First-principles data

Formula & Space group & Case & Functional & Remark & Theoretical smallest direct gap [eV] \\
\hline
Cu$_2$HgSiSTe$_2$Se & #8 & - & PBEsol+D3 & doubtful: the gap is so narrow that the bands may be crossed or inverted & 0.183 \\
KLa2NbO6 & C2/m & - & BLYP & - & 3.959 \\
CsNaOsO$_4$ & #82 & biaxial ε$_∥$ = -1.5%, (100) plane & r²SCAN & - & 1.521 \\
GaAl4PAs4 & Imm2 & at 6 GPa & HSE & - & 2.073 \\
AcLuSe$_3$ & #63 & - & r²SCAN & - & 1.517 \\
TlIO3 & R3m & - & rMGGAC & - & 3.569 \\
Li$_2$MgZnH$_6$ & #146 & external pressure of 3 GPa & GW (G0W0@PBE) & - & 4.519 \\
SnWMoSe$_6$ & #8 & - & LDA & doubtful: the gap is so narrow that the bands may be crossed or inverted & 0.371 \\